DFT results

Cs4Au6S5 (space group P31m), +0.5% uniaxial strain along [0001] by r2SCAN → wavenumber of the lowest-lying optical phonon at the Brillouin zone centre (negative if imaginary) 24.21 1/cm, average ε∞ 4.128, long-wavelength refractive index n∞ averaged over polarisation directions 2.032, optical anisotropy Δn (ne − no) -0.251
wurtzite AlN (space group P63mc), on the lattice of GaN by PBEsol → wavenumber of the lowest-lying optical phonon at the Brillouin zone centre (negative if imaginary) 232.3 1/cm
Cs3ZnBr5 (space group I4/mcm), -4.5% biaxial strain in the (001) plane by HSE06@PBE → calculated minimum direct band gap 4.952 eV
orthorhombic Ag3Sn, +1.5% biaxial strain in the (010) plane by PBEsol → largest Sn–ligand distance in the first coordination shell 3.004 Å, ε⊥ (normal to the (010) plane) -1.298 %